Simulation summary

binary-encounter-Bethe (BEB) theory on Hartree-Fock orbitals with an ωB97M-V threshold run on gaseous SiMe3(vinyl), name: vinyltrimethylsilane (remark: not checked against measurements) finished: peak total electron-impact ionization cross section = 16.7 Å², electron energy at the peak of the ionization cross section = 72 eV
HSE06 (partly with r2SCAN force constants) + T-matrix and Boltzmann transport run on rutile germanium(IV) oxide in P4_2/mnm, N on the O site, neutral charge state, 1 unpaired electron, defect concentration 1 × 10²⁰ cm⁻³ (remark: the same calculation in r2SCAN missed its lab check; leaves out scattering by the defect's spin or reorientation) finished: lattice thermal conductivity at 300 K (perpendicular to c) = 42.5 W/(m K), lattice thermal conductivity at 300 K (along c) = 68.8 W/(m K)
rev-vdW-DF2 run on S adatom on the mixed Al/Ni-terminated NiAl(110) surface, lowest-energy site at a coverage of 1.4 S/nm² finished: largest displacement of a host atom = 0.22 Å, strain energy of the host lattice = 0.21 eV
r2SCAN run on non-crystalline InGaZnO4, O atom (bonded to 2 In, 1 Ga and 1 Zn; 3.22 Å from the defect) at interstitial H (charge -1; as H on metal; nearest metals Zn at 1.6 Å, Ga at 1.8 Å, Ga at 2.7 Å, In at 3.1 Å and Ga at 3.3 Å) (remark: such values missed their lab check; a learned potential made the glass; usually not the lowest form at this charge; the sign means little, as η is near 1) finished: quadrupole coupling C_Q of ¹⁷O = 2.96 MHz, field-gradient asymmetry η = 0.99
DD-r2SCAN run on 4H-carborundum, F on the C site complexed with a C vacancy, most stable geometry for each charge state (remark: not checked against measurements) finished: lowest principal value of the elastic dipole (positive if it expands the crystal) (charge 0) = -14.5 eV, middle principal value of the elastic dipole (positive if it expands the crystal) (charge 0) = 13.1 eV, highest principal value of the elastic dipole (positive if it expands the crystal) (charge 0) = 19.8 eV
r2SCAN + Kubo-Greenwood on PBEsol geometries run on Al3V in I4/mmm, antisite disorder, D022 structure, long-range order parameter 0.00, where 1 is ordered and 0 random, atoms at rest, averaged over directions (remark: not checked against measurements; run without spin, though such a defect may be magnetic; a cell changed shape, which a film might not allow) finished: residual resistivity = 141 μΩ cm
r2SCAN-D4//rev-vdW-DF2 run on solid Ni(C12H28NP2SeTe)2 (C12H28NP2SeTe has SMILES CC(C)P(=[Se])(N=P([Te-])(C(C)C)C(C)C)C(C)C), molecular crystal, sp. gr. P-1, Z(primitive) = 1 (remark: the same calculation in rev-vdW-DF2 missed its lab check on differences between like compounds; melting and decomposition are ignored; this method overstates metal-organics' vapor pressures, on average over tenfold; a very soft mode may overstate the entropy and pressure) finished: log10 of the vapor pressure in Pa (25 °C) = -13.0, log10 of the vapor pressure in Pa (300 °C) = 3.0, log10 of the vapor pressure in Pa (350 °C) = 4.4, log10 of the vapor pressure in Pa (400 °C) = 5.5, sublimation temperature at a vapor pressure of 1 Torr = 545 K
r2SCAN run on non-crystalline In–Ga–Zn oxide with [In]:[Ga]:[Zn] = 1:3:6, Zn atom (bonded to 5 O; 3.16 Å from the defect) at an O vacancy (charge +2; the missing O was bonded to 1 In, 1 Ga and 1 Zn; nearest metals Ga at 2.3 Å, Zn at 2.4 Å, In at 2.5 Å, Ga at 2.7 Å and Zn at 3.2 Å) (remark: not checked against measurements; a learned potential made the glass; without the cell's charged background, about 0.2 eV higher per unit of positive charge; with the core hole its sign may differ) finished: initial-state Zn 1s binding-energy shift (relative to its element's mean in the defect-free film) = -0.19 eV, initial-state Zn 1s binding-energy shift (relative to the same atom without the defect) = -0.29 eV
r2SCAN run on interstitial O in a non-crystalline In-Ga-Zn mixed oxide (In:Ga:Zn = 1:1:2 by moles of metal), charge -1, bonds r(Zn–O) = 2.03 Å and 2.11 Å, r(In–O) = 2.22 Å (remark: a learned potential made the glass) finished: Bader charge of that O = -0.94 e
dielectric-dependent range-separated hybrid r2SCAN run on Nb on Mo's site in free-standing monolayer 2H-MoS2 finished: most stable charge with Fermi level in mid gap = -1 e, highest stable charge = 1 e, lowest stable charge = -1 e
r2SCAN+rVV10 run on NaCl-type Al0.75Sc0.25N with beryllium substituting for 4.17% of the cations and oxygen for 4.17% of the anions, 0 GPa, Al34Sc12Be2N46O2 quasirandom supercell, single configuration finished: mean Bader charge of Al = 2.53 e, mean Bader charge of Sc = 1.90 e, mean Bader charge of Be = 1.74 e, mean Bader charge of O = -1.61 e, mean Bader charge of N = -2.37 e
RPBE//rev-vdW-DF2 run on the reaction Zn(C2H5)(acac)* → Zn(C2H5)* + acac* on Ru(0001), acac: acetylacetonate (remark: the top lies below the separated reactants or products) finished: activation barrier from the adsorbed reactant = -0.05 eV, energy of the transition state relative to the gas-phase reactant = 0.00 eV
PBEsol run on wurtzite AlN in P63mc, Ca migration by the vacancy mechanism, path: the lowest for long-range travel within one plane, on Al's site, paired with a vacancy of Al, charge -4 (remark: the pair may not be bound; not checked against measurements) finished: migration barrier = 2.41 eV, migration volume (positive if pressure raises the barrier) = -1.2 Å³, slope of the migration barrier with tensile biaxial strain in the (001) plane = 76 meV/%, slope of the migration barrier with tensile strain under uniaxial stress along [100] (minimum over orientations) = -55 meV/%, slope of the migration barrier with tensile strain under uniaxial stress along [100] (maximum over orientations) = 130 meV/%
CCSD(T)//PBE0-D3(BJ) run on gas-phase reaction Sb(NMe2)2 → Sb(NMe2) + NMe2 (remark: not checked against measurements; a ground state's spin is unsure) finished: bond dissociation enthalpy at 298 K = 206.6 kJ/mol
rev-vdW-DF2 run on cyclic CH2CH2CH2CH2CH2CH adsorbed on the Co(0001) surface finished: net Bader charge on the adsorbate = -0.30 e, work function change on adsorption (one adsorbate per 0.85 nm²) = -0.92 eV, highest harmonic wavenumber of the adsorbate = 2965 cm-1
transition-state theory on HSE06-D3(BJ)//r2SCAN+rVV10 run on amorphous MoO3 with an OH density of 4.1 nm⁻², as a model of native Mo oxide, reaction SiMe2(NMe2)2 → SiC6H18N2(H)* (in which the surface's O-H bond parts, with what it took from the surface in brackets; SiMe2(NMe2)2 = bis(dimethylamino)dimethylsilane), at a gas pressure of 10 Pa, in a 1.46 nm² simulation cell (remark: r2SCAN+rVV10 missed its lab check on sticking probabilities; an electron probably moves on adsorption; no saddle was found; one patch of a glass that a learned potential made; the adsorbed molecule is an ion; the product can fall back, so it assumes a further step that takes 1 s) finished: log10 of the net rate per site in s⁻¹, ignoring competing reactions (150 °C) = 3.7, log10 of the net rate per site in s⁻¹, ignoring competing reactions (250 °C) = 0.2, log10 of the net rate per site in s⁻¹, ignoring competing reactions (350 °C) = -2.2, log10 of the net rate per site in s⁻¹, ignoring competing reactions (450 °C) = -3.9
HSE06 run on Sn on In's site beside a vacancy of Se in free-standing monolayer InSe (remark: the defect holds the carrier little better than the perfect sheet does; such values missed their lab check) finished: transition level above valence band (+2/+1) = -0.59 eV, transition level below conduction band (+2/+1) = 2.86 eV, transition level relative to the vacuum level (+2/+1) = -7.03 eV
rev-vdW-DF2//r2SCAN+rVV10 run on F2 on Ge(100)-(2×1) with each dimer atom capped by a single H, coverage 0.78 per nm², reacted: split into HF (with H from the surface, unbound) and F (on Ge), 1 F-F bond opened (remark: not checked against measurements) finished: reactive adsorption energy from the gas (negative if exothermic) = -6.33 eV
ωB97M-V/SMD//B3LYP-D4 run on third intermediate in the aqueous cleavage of the Ge-Ge bond of Ge(SiH3)2(OH)-GeH3 (a cluster model of SiGe) by water, 3 further explicit waters, in pure water, associative path; at this point: with the bond broken and a new group on the center finished: intrinsic atomic orbital charge on the central Ge = 0.80 e, intrinsic atomic orbital charge on the leaving Ge = -0.29 e
rev-vdW-DF2//r2SCAN+rVV10 run on Pt(MeCp)Me3 adsorbed on fluorinated monoclinic HfO2(001), with 7.6 bridging F per nm², molecularly adsorbed at 0.95 per nm² (remark: not checked against measurements; one of several forms of this termination; the surface is metastable, as it has a lower form) finished: adsorption energy (negative if bound) = -0.74 eV
r2SCAN+rVV10 run on α-cristobalite SiO2(101) with 4.9 OCH3 per nm², reaction OMe* + SiMe3(NMe2) → NMe2* + SiMe3(OMe) (SiMe3(NMe2) = (dimethylamino)trimethylsilane), 1.63 nm² cell finished: length of the new N-Si bond in the product = 1.69 Å
r2SCAN run on S substituting for Si at the coincidence interface of tetragonal MoSi2(110) with β-Si3N4(0001), most open Si site, solute density 1/0.53 nm⁻², coincidence cell 3:1, twist 29.9°, ε(Si3N4) = 3.1%, 2.8% (remark: not checked against measurements; an idealized interface, with no sites tried inside the Si3N4) finished: segregation energy from a substitutional site in bulk MoSi2 (negative if bound) = -1.89 eV
rev-vdW-DF2 run on HCHO adsorbed on Mo/Si-terminated tetragonal MoSi2(110) finished: C-O bond length within the adsorbate = 1.45 Å
r2SCAN run on RuAl (CsCl structure) Σ3 (112)[1-10] STGB containing Zn substituted for Ru, with 1.15 solute atoms per square nanometre finished: shortest Zn-Ru distance = 2.58 Å, shortest Zn-Al distance = 2.61 Å, Bader charge of the Zn solute = -0.23 e, expansion normal to the boundary, relative to the clean one = 0.00 Å